Formula	Space group	System	Theory	Remark	Result
*SiCHCH2 → *CH2CH + *Si over Cu(111)	-	-	harmonic transition-state theory on RPBE//rev-vdW-DF2	the saddle has no imaginary mode on a rigid slab	log₁₀ of the forward rate constant kf (s⁻¹) at 200 °C -2.7; log₁₀ of the forward rate constant kf (s⁻¹) at 300 °C -0.2; log₁₀ of the forward rate constant kf (s⁻¹) at 400 °C 1.6; log10 of the backward rate constant in site⁻¹ s⁻¹ at 300 °C and unit coverages 12.2
I/Al(111) with 4.8 I atoms nm⁻² adsorbed on the originally clean surface	-	reaction HI(g) → I(surface) + 1/2 H2(g), in-plane supercell area: 0.83 nm2	RPBE//r2SCAN+rVV10	r2SCAN+rVV10 missed its lab check	coverage-averaged reaction energy, 0 → this coverage -0.93 eV
melt-quenched amorphous InGaZnO4 (quench rate 270 K/ps)	-	O atom (bonded to 4 In; to 4 In and 1 Zn without the defect; 3.49 Å from the defect) at interstitial H (charge -1; as H on metal; nearest metals Zn at 1.6 Å, Zn at 1.8 Å, In at 2.7 Å, Zn at 3.2 Å and Zn at 3.6 Å)	DFT (r2SCAN)	such values missed their lab check; a learned potential made the glass; the structure isn't a minimum in HSE06; usually not the lowest form at this charge	¹⁷O quadrupolar coupling constant C_Q 5.98 MHz; η (EFG) 0.21
H impurity at the (10-12) symmetric tilt boundary with [1-210] tilt axis in hexagonal close-packed Ru	-	A = 0.69 nm² per solute	DFT (PBEsol)	only its sign in r2SCAN was checked against measurements	change in ideal work of separation per segregant atom, Rice-Wang thermodynamic model, segregant at its most favourable site on either fracture surface (negative if embrittling) -0.71 eV
methylated a-SiO2 (SiOCH model) with 2.8 Si-CH3 and 1.4 OH per nm²	-	isopropoxodimethylaluminium adsorbed, 1.45 nm² periodic slab model	r2SCAN+rVV10	not checked against measurements; one patch of a glass that a learned potential made; the slab may have a lower form	energy of molecular adsorption, with negative values meaning bound -1.47 eV
a bilayer of α-In2Se3 (fourfold side up) on α-In2Se3 (fourfold side down) in AbBcA BaCcB stacking	-	at -4% biaxial strain, sites lettered from the bottom, anions in capitals	rev-vdW-DF2	not checked against measurements; a layer's own planes slip at some shifts, so it may keep its form only by symmetry; sensitive to the choice of valence shells	spacing of the atomic planes bounding the van der Waals gap 3.022 angstrom
CaIr2B2	Fddd	structure optimized with r2SCAN, axes chosen so that c > b > a	PBEsol + Boltzmann transport with a constant mean free path	the same calculation in r2SCAN missed its lab check; the mean Hall coefficient's sign depends on the scattering that is assumed; so anisotropic that a polycrystal's value can lie far from the mean	low-field ordinary Hall constant at 295 K for a field applied along the a direction (positive if hole-like) 17.9 ×10⁻¹⁰ m³/C; weak-field ordinary Hall coefficient at 295 K with the magnetic field along the b axis 7.45 ×10⁻¹⁰ m³/C; weak-field ordinary Hall constant at 295 K for a c-axis field (positive if hole-like) -9.65 ×10⁻¹⁰ m³/C; direction-averaged initial slope dρ_H/dB of the ordinary Hall resistivity at 295 K (negative if electron-like) 5.24 ×10⁻¹⁰ m³/C
pristine m-HfO2(001)	-	ordered monolayer of the phosphonic acid C18H39O3P (R-PO(OH)2 → RPO3H* + H*, R = octadecyl, H* on a surface anion), coverage 2.53 molecules nm⁻², 2 per surface cell	rev-vdW-DF2	this kind of calculation missed its lab check; protons moved, so the layer isn't quite the equation's product; includes a rearrangement of the surface	monolayer thickness d between the uppermost atoms of the uncoated substrate and of the molecules, neglecting H 12.2 angstrom
amorphous In-Ga-Zn-O (In:Ga:Zn = 4:1:1)	-	O atom (bonded to 3 In at 2.05 to 2.18 Å), pristine, quenched model 3	r2SCAN with semicore states	such values missed their lab check; a learned potential made the glass	¹⁷O quadrupolar coupling constant C_Q 3.43 MHz
aqueous half-reaction [Cu(N2H4)(H2O)5]²⁺ + e⁻ ⇌ [Cu(N2H4)(H2O)3]⁺ + 2 H2O	-	ligand, in any protonation state: hydrazine	PBE0-D3(BJ)/SMD//B3LYP-D4 with 12 explicit outer waters	the method's mean absolute error on like measurements is 0.19 V	standard reduction potential on the SHE scale 0.36 V
amorphous In-Ga-Zn-O (In:Ga:Zn = 2:1:1)	-	In atom (bonded to 5 O; 3.52 Å from the defect) at an O vacancy holding two H (charge 0; as two H on metals; the missing O was bonded to 1 In, 1 Ga and 1 Zn; nearest metals Zn at 1.5 Å, Ga at 2.0 Å, In at 2.2 Å, Ga at 2.8 Å and Zn at 3.7 Å)	LAK on r2SCAN geometries	such values missed their lab check, which had only other elements; a learned potential made the glass	QCC C_Q for In-115 -108 MHz
tetragonal (P42/nmc) phase of ZrO2 doped with B on 6.25% of cation sites, with 1.56% of the O sites vacant for charge compensation	-	unstressed, disorder represented by a single Zr30B2O63 quasirandom cell	HSE06 on r2SCAN+rVV10 geometries	the same calculation in r2SCAN+rVV10 missed its lab check; the tetragonal cell is distorted, and is tetragonal only on average	energy relative to the polar o-phase (Pca2_1) -23.9 meV per formula unit
4H-SiC	-	complex formed by O in an interstitial position and substitutional N on the C site (O_i–N_C), 4H polytype, charge 0, spin 1/2, on the quasi-cubic site of C, about Cs symmetry, nucleus: Si with 1 O at 1.62 Å, 2 C at 1.85 Å and 1 N at 1.95 Å, with the most spin	hybrid DFT (HSE06)	this charge is never the stable one; the isotropic part lacks core polarization	²⁹Si principal hyperfine coupling constant (smallest in magnitude) -243 MHz; ²⁹Si hyperfine parameter A2 (principal values ordered by magnitude) -244 MHz; largest-magnitude principal value of the ²⁹Si hyperfine tensor -335 MHz
an O vacancy in amorphous In-Ga oxide (In:Ga = 1:5)	-	180-atom sample no. 5, Fermi level at the conduction band minimum, against ½O2	hybrid DFT (HSE06)	a learned potential made the glass; not checked against measurements; corrected for the glass's own relaxation	site-minimum formation energy, charge +2 3.02 eV; site-minimum formation energy, charge 0 2.54 eV
N dangling bond (backed by two Si) with Se in place of the N near the interface of SiO2 on Si3N4	-	6.0 Å deep in a-Si3N4, measured from interface 2	DFT (r2SCAN)	one site in one model; one charge is only metastable; the glass itself may hold the carrier; the same calculation in HSE06 missed its lab check	+2/+1 CTL referenced to the VBM of amorphous Si3N4 -0.36 eV
amorphous In-Ga-Zn oxide (In:Ga:Zn = 5:1:3)	-	O atom (bonded to 2 In and 1 Zn; to 3 In and 1 Zn without the defect; 3.30 Å from the defect) at an O vacancy (charge +2; the missing O was bonded to 3 In and 1 Zn; nearest metals Zn at 2.1 Å, In at 2.5 Å, In at 2.8 Å, In at 2.9 Å and Zn at 3.2 Å)	LAK on r2SCAN geometries	such values missed their lab check; a learned potential made the glass; includes a lasting rearrangement of the glass	¹⁷O quadrupolar coupling constant C_Q 4.48 MHz
amorphous In-Ga-Zn oxide (In:Ga:Zn = 1:3:2)	-	O atom (bonded to 2 Ga and 1 Zn; 2.70 Å from the defect) at an O vacancy holding one H (charge -1; as H on metal; the missing O was bonded to 3 Ga; nearest metals Ga at 1.6 Å, Ga at 1.8 Å, Ga at 2.1 Å, Ga at 3.4 Å and Ga at 3.6 Å)	DFT (r2SCAN)	not checked against measurements; a learned potential made the glass; metals trap two of the electrons, and in HSE06 such forms are almost never as stable as charge +1; without the cell's charged background, about 0.2 eV higher per unit of positive charge; with the core hole its sign may differ	initial-state contribution to the O 1s binding energy shift from the average over O atoms in the defect-free film -0.23 eV; initial-state oxygen 1s core-electron binding energy minus that of the same atom without the defect -0.08 eV
amorphous Al2O3 surface with an OH density of 7.2 nm⁻²	-	MoOF4 adsorbed, 1.11 nm² periodic slab model	r2SCAN+rVV10	not checked against measurements; one patch of a glass that a learned potential made; the reference surface relaxed to a lower form; the slab has a lower form	energy of molecular adsorption, with negative values meaning bound -2.09 eV
the gas-phase reaction CuCl(thf) → CuCl + THF	-	thf: tetrahydrofuran	CCSD(T)//PBE0-D3(BJ)	-	BDE at 298 K 160.4 kJ mol⁻¹
Rh_5 cluster on the clean TiN(100) surface	-	energetically preferred 3D or upright adsorption geometry	r2SCAN+rVV10	-	minimum intra-cluster Rh-Rh bond length 2.57 angstrom; nearest-neighbor distance to a surface N atom 1.96 angstrom; qB(cluster) -1.38 e; Hirshfeld net spin population N↑ − N↓ of the cluster 0.0 μ_B; binding energy of the cluster to the surface, relative to the free cluster in the same frozen geometry (positive if bound) 10.65 eV
the aqueous cleavage of the Si-O bond of Si(OSiH3)(OH)2-OSiH3 (a cluster model of SiO2) by H3PO4 with H3O⁺	-	3 further explicit waters, etchant at 1 mol/L, its parts already together, an alternative to the lowest path found, associative path	ωB97M-V/SMD//B3LYP-D4	this method missed its lab check	Gibbs energy of activation at 25 °C taken as the largest increase from the reactants or any preceding minimum 69.5 kJ mol⁻¹
interstitial O in amorphous In-Ga-Zn oxide (In:Ga:Zn = 1:1:2)	-	at a site where it rests at charge 0 as a peroxide ion, with O bonded to Ga at 1.96 Å, Zn at 2.06 Å, and O bonded to Ga at 1.88 Å, Zn at 1.93 Å, Fermi level at the conduction band minimum, against ½O2	hybrid DFT (HSE06)	a learned potential made the glass; not checked against measurements, and a related check on crystals missed; a single hole may be bound too weakly; one site in one model	formation energy at charge -1 -0.12 eV
isolated neutral Ar–Ge diatomic system	-	lowest-energy electronic solution found, head-on encounter, energy as ECM	scalar-relativistic ωB97M-V	not checked against measurements	r_min(E = 1000 eV) 0.519 angstrom; r_min(E = 3000 eV) 0.345 angstrom
Si(100)-(2×1), with one F on each dimer atom	-	etch step (*Si)2(*SiF)Si• + COF2(g) → (*Si)2(*SiF)SiF + COF(g) (the dangling bond taking F from COF2), 1.18 nm² cell	transition-state theory on r2SCAN+rVV10	this method missed its lab check on barriers; semilocal DFT tends to lower or remove radicals' barriers	log10 of the pseudo-first-order rate constant in s⁻¹ per free site, from the gas at 1 Torr and 25 °C -11.6; log10 of the pseudo-first-order rate constant in s⁻¹ per free site, from the gas at 1 Torr and 250 °C -5.6; log10 of the pseudo-first-order rate constant in s⁻¹ per free site, from the gas at 1 Torr and 600 °C -2.1; log10 of the rate coefficient in s⁻¹ for crossing the activation barrier from the adsorbed state, 25 °C -7.4; log10 of the rate coefficient in s⁻¹ for crossing the activation barrier from the adsorbed state, 250 °C 1.3; log10 of the rate coefficient in s⁻¹ for crossing the activation barrier from the adsorbed state, 600 °C 5.9